{"formula": "γ-CuTi-type TiAg", "xc": "HISS", "lowest optical phonon at the zone centre (negative if imaginary) [cm⁻¹]": 90.69}
{"formula": "TiNiCuAl", "sg": "F-43m", "case": "under biaxial strain of -1% in the (001) plane", "xc": "r²SCAN", "remark": "without LO-TO splitting", "highest zone-center phonon [cm⁻¹]": 326}
{"formula": "L12 CoPt3", "case": "under biaxial strain of +3% in the (001) plane", "xc": "HSE06", "lowest optical phonon at the zone centre (negative if imaginary) [cm⁻¹]": 94.83}
{"formula": "CsKAuP", "sg": "P2_1/m", "xc": "r2SCAN+D3(BJ)-ATM", "remark": "doubtful", "hole mass (harmonic mean over directions) [m_e]": 2.802}
{"formula": "Al2Si2SO5", "sg": "Cm", "xc": "AM05", "remark": "doubtful: it includes the strain energy of another functional's geometry", "energy of mixing from AlSiO3 and AlSiS3 in the P-31m structure [meV/atom]": 64.80}
{"formula": "ScVO4", "sg": "C2/m", "xc": "r²SCAN", "mean distance from the Sc site to its 6 nearest neighbours [Å]": 2.090}
{"formula": "ScAsO3", "sg": "R3m", "xc": "LDA", "formation energy [eV per atom]": -2.63}
{"formula": "AgHg2GaSe2S2", "sg": "Cm", "xc": "HSE06", "volume [Å³ per atom]": 25.9}
{"formula": "MgY2Co2", "sg": "Immm", "case": "at 1.5 GPa", "xc": "r²SCAN", "remark": "without LO-TO splitting", "highest zone-center phonon [cm⁻¹]": 275}
{"formula": "SrCa3Au4As4", "sg": "C2/m", "xc": "PBEsol", "volume [Å³ per atom]": 22.3}
{"formula": "Sn2PbSi", "sg": "I-42d", "xc": "PBEsol", "elastic Debye temperature [K]": 201.0}
{"formula": "Ta2NbWC3", "sg": "R3m", "xc": "r²SCAN", "resistivity from phonons at 300 K (in the basal plane) [μΩ cm]": 37.56, "resistivity from phonons at 300 K (along c) [μΩ cm]": 62.31, "electron-phonon coupling constant λ": 0.523, "electrons' mean free path at 300 K [nm]": 4.041}